Calculations on NaCuH2O2 in C2 with MACE-MPA-0+D3(BJ) (machine-learned potential) yield a minimum optical phonon frequency ω_min at the Γ point (imaginary modes negative) of 65.22 cm⁻¹.